Ta₉VO₂₅ (I4̄) by r²SCAN, of the electrons alone, at long wavelengths -> birefringence 0.086, refractive index 2.174
Mg₂MnSnO₆ (R3) by r²SCAN -> volume 10.4 Å³ per atom
Sc2Pd2Tl (Cmmm) by r²SCAN -> volume 19.8 Å³ per atom
Cu₃Ga₃SiSe₈ (P4̄) by HSE -> theoretical least direct gap 1.98 eV
(001) Ta₃Ni₇ surface (P1̄), treated as non-magnetic by r²SCAN+rVV10 -> surface energy 3.10 J/m²
Sr2ScTaO6 (P21/c) by r²SCAN -> formation energy -3.50 eV per atom
AuScSeS (P3m1) by r²SCAN -> volume 22.2 Å³ per atom
Y₅AgTe₄ (I4/m) by r²SCAN -> volume 28.9 Å³ per atom